First-principles data

We ran PBEsol on HSE06 geometries on the Li–Ag complex (Li_i–Ag_Zn) in wurtzite ZnO (q = +1, S = 1/2, approximate Cs symmetry) and found that its total silver spin population is 0.28 electrons, its total lithium spin population is 0.00 electrons, its total oxygen spin population is 0.62 electrons and its total zinc spin population is 0.11 electrons.